(112) intermetallic SrZnIn₃ surface [I4mm] by DFT-r2SCAN → surface energy per unit area 0.6 J/m²
terbium nickel silicide (Tb₃NiSi₂) [Pnma], (001) surface plane by DFT-r2SCAN → surface energy per unit area 1.3 J/m²
(210) intermetallic Sc₆Ru₇Al₁₆ surface [Fm3̄m] by DFT-PBEsol → surface energy per unit area 2.0 J/m²
Cs2RbYF6 [Fm-3m], (210) surface by DFT-r2SCAN → surface energy per unit area 0.3 J/m²
lead bismuth sulfide (PbBi₄S₇) [Cm], (001) surface plane by r2SCAN+rVV10 → surface energy per unit area 0.3 J/m²
tetragonal PbTiO3 [P4mm], (111) surface by DFT-r2SCAN → surface energy per unit area 0.9 J/m²
rubidium iron fluoride (RbFeF₄) [P4/mmm], (001) surface plane by r2SCAN+U → surface energy per unit area 0.2 J/m²
barium zinc sulfide (BaZnS₂) [Pnma], (012) surface plane by DFT-r2SCAN → surface energy per unit area 0.5 J/m²
ZrRh2Si2 [I4/mmm], (001) surface by DFT-r2SCAN → surface energy per unit area 1.9 J/m²
(110) CrCuO₆Te surface [Pc] by r2SCAN+U → surface energy per unit area 0.8 J/m²
CuPdTe4 [P2/m], (111) surface by DFT-r2SCAN → surface energy per unit area 0.3 J/m²
(130) intermetallic YPdAu surface [Cmcm] by DFT-r2SCAN → surface energy per unit area 1.0 J/m²